Calculated properties

Nb1 S8 W3 [Pm], 2D sheet, 2 monolayers / r2SCAN+D3(BJ) / mean distance to the nearest neighbour: 2.407 Å / height between the outermost atoms: 9.208 Å / mean spacing of the layers: 6.075 Å